{"formula": "Al4Mo3Ti9", "sg": "P4/mmm", "xc": "r2SCAN", "maximum atomic magnetic moment μ_max [μB]": 1.34, "saturation magnetic polarisation J_s [T]": 0.00, "unsigned degree of spin polarisation at E_F [%]": 0.00, "min(E_non-FM) − E_FM [meV per magnetic atom]": -47}
{"formula": "V7Tc7Ni3Al4B14", "sg": "Amm2", "case": "(113) surface, no spin", "xc": "PBEsol", "E_surf [J/m2]": 2.6}